Computed values

transition-state theory on rev-vdW-DF2//r²SCAN+rVV10 gives the reaction O-GaMe2* + OH → O-GaMe(CH2)* + H2O (hydrogen abstraction by a radical; following O-H* + GaMe3 → O-GaMe2* + CH4; the grafted Ga is bonded to one O and one OH of the surface) on α-cristobalite SiO<sub>2</sub>(101) with a single-silanol density of 4.9 nm⁻² (in-plane supercell area of 1.63 nm²) (remark: not checked against measurements; a lower path may exist; depends by tenths of an eV on whether the radical is hydrogen-bonded; depends on whether the radical takes a hydrogen bond; the saddle may be that of another motion) a log10 k for the surface reaction of the adsorbed reactant (k in s⁻¹, 100 °C) of 9.5, a log10 k for the surface reaction of the adsorbed reactant (k in s⁻¹, 200 °C) of 10.5, a log10 k for the surface reaction of the adsorbed reactant (k in s⁻¹, 300 °C) of 11.1 and a log10 k for the surface reaction of the adsorbed reactant (k in s⁻¹, 400 °C) of 11.6. HSE06 ΔSCF on r²SCAN+rVV10 geometries predicts that a C atom (bonded to 3 H and C; one of 6 alike) of intact adsorbed SiH2(NHtBu)2 on F-terminated m-HfO<sub>2</sub>(-111) (18.3 F nm⁻²) (areal coverage of 0.76 per square nanometer) (remark: its lab check passed, but had no case like this; the surface is metastable, as it has a lower form; a bond of the surface opens) has a BE(C 1s) relative to E<sub>vac</sub> of the surface prior to adsorption (single-line experimental calibration) of 290.00 eV.